First-principles data

clean Mo(110), surface Mo atom (bonded to H and 10 Mo; level with the adsorbate-free surface's top heavy atom) beside intact adsorbed Hf(OtBu)4, coverage = 0.65/nm2 / r²SCAN ΔSCF on r²SCAN+rVV10 geometries (remark: its lab check passed, but had no case like this) / EB(Mo 3d5/2) (EF = 0, calibrated to one experimental line) 227.66 eV / Mo 3d5/2 binding energy shift relative to the substrate peak -0.23 eV / initial-state contribution to the substrate-referenced molybdenum 3d5/2 binding-energy shift -0.09 eV / Mo 3d5/2 XPS shift due to final-state effects, measured from the substrate's own peak -0.14 eV